Se4V2Zr (space group Cm), T/K = 600 by r2SCAN meta-GGA → frequency below which heat is carried (50%) 54 cm-1, frequency below which heat is carried (90%) 121 cm-1
Al3Ge3ILi4O12 (space group P-43n) by r2SCAN meta-GGA → largest shear thickness coupling k2 1.4 %, largest clamped film e31f 0.17 C/m², largest harvesting figure 0.58 GPa